Computed values

Within DFT-PBE, a 2D sheet of cadmium fluoride (CdF₂) is found to have an effective mass of electrons of 0.55 m_e.

Within DFT (LDA), monoclinic W₂Mo₂S₇Se (space group Pm, no. 6) (remark: doubtful: the k-points may have missed a band edge, or a crossing of bands) is found to have an effective mass of electrons of 0.59 m_e.

Within DFT (r2SCAN), orthorhombic BaSrHfSnO₆ (space group Pmmm, no. 47) (-0.8% axial strain in the [010] direction) is found to have an effective mass of electrons of 0.37 m_e.

Mg3SiGe2N6 (space group P31c) was studied in DFT-PBEsol, where its effective mass of electrons equals 0.19 m_e.

magnesium oxide (MgO) ((001)-plane biaxial strain: +0.8%) was studied in DFT-PBE, where its effective mass of electrons equals 0.35 m_e.

Within DFT (r2SCAN), HgGa2S4 (space group P-42m) is found to have an effective mass of electrons of 0.18 m_e.

Within DFT (LDA), orthorhombic calcium metaniobate (CaNb₂O₆) (space group Pbcn, no. 60) ((001)-plane biaxial strain: -0.75%) (remark: doubtful) is found to have an effective mass of electrons of 3.66 m_e.

Within r²SCAN+D3(BJ), trigonal magnesium phosphide (Mg₃P₂) (space group P3̄m1, no. 164) is found to have an effective mass of electrons of 0.34 m_e.

InScAl2N4 (space group P3m1) was studied in DFT-PBE, where its effective mass of electrons equals 0.27 m_e.

Within WC, trigonal InGa₅P₃As₃ (space group P3m1, no. 156) (under an applied pressure of 4.5 GPa) is found to have an effective mass of electrons of 0.06 m_e.

BaCaTi2O6 (space group P4/mmm) (+2.25% shear strain between [110] and [001]) was studied in rev-vdW-DF2, where its effective mass of electrons equals 0.55 m_e.

Within DFT (r2SCAN), HfSiO4 (space group P-421m) is found to have an effective mass of electrons of 1.60 m_e.

Within DFT-PBEsol, orthorhombic Al₃PAs₂ (space group Imm2, no. 44) (+1% axial strain in the [010] direction) is found to have an effective mass of electrons of 0.32 m_e.

monoclinic Ge₃Si₃N₈ (space group Cc, no. 9) (+3% (010) biaxial strain, out-of-plane dimension fixed) was studied in DFT-PBE, where its effective mass of electrons equals 0.32 m_e.

Within DFT (r2SCAN), monoclinic zirconium titanium oxide ZrTi₃O₈ (space group P2, no. 3) (+0.8% axial strain in the [001] direction) (remark: doubtful) is found to have an effective mass of electrons of 4.43 m_e.

CsPbBrCl₂ perovskite (space group P4/mmm, no. 123) was studied in DFT (r2SCAN), where its effective mass of electrons equals 0.23 m_e.